orthorhombic AgCNS (space group Pnnm, orthorhombic), Ag-site Au, on 1 of 8 sublattice sites
functional: DFT-r2SCAN
remark: doubtful
lattice constant b: 11.13 Å
lattice constant c: 4.082 Å

monoclinic SrMg5Ni2 (space group C2/m, monoclinic)
functional: DFT-r2SCAN
remark: doubtful: two programs disagree under PBEsol
lattice constant b: 10.21 Å

monoclinic ZnMoO4, Mo-site Na, on 1 of 4 sublattice sites
functional: DFT-r2SCAN
lattice constant b: 5.723 Å
lattice constant c: 5.158 Å

Fe5Ga3 (space group Cmmm), Ru substituting for Fe (site 1 of 3), 20% Ru
functional: DFT-r2SCAN
remark: doubtful
lattice constant b: 7.578 Å

WAlO4 (space group C2/m), Zr substituting for Al, 1 in 6
functional: DFT-r2SCAN
remark: doubtful: the cell's symmetry or starting geometry may have kept it from a lower structure
lattice constant b: 5.876 Å
change in volume per atom: 3.914 %

monoclinic YSc3Al4N8 (space group Cm, monoclinic), N-site P (site 5 of 8), 3.12% P doping
functional: DFT-HSE06
remark: doubtful: the cells may differ in a second way, such as a distortion that only some of them made, so their differences needn't come from the stated change
lattice constant b: 4.641 Å
change in volume per atom: 4.659 %

CuO2F2 (space group C2/m)
functional: r2SCAN+D3(BJ)
lattice constant b: 2.914 Å
β of the conventional cell: 93.38 °

PbSnSTe (space group C2/m)
functional: DFT-r2SCAN
lattice constant b: 4.367 Å
lattice constant c: 14.44 Å
mean distance from Te to its 6 nearest neighbours: 3.194 Å

monoclinic AgNCO (space group P2_1/m, monoclinic), O-site S, on 1 of 8 sublattice sites
functional: r2SCAN+D3(BJ)
lattice constant b: 5.772 Å
lattice constant c: 5.749 Å
mean distance from the doped site to its nearest neighbour: 1.610 Å
change in volume per atom: 4.760 %

triclinic TiN3Cl3 (space group P-1, triclinic), Cl-site O (site 3 of 3), 16.7% O doping
functional: r2SCAN+D3(BJ)
remark: doubtful
lattice constant b: 6.483 Å
lattice constant c: 7.374 Å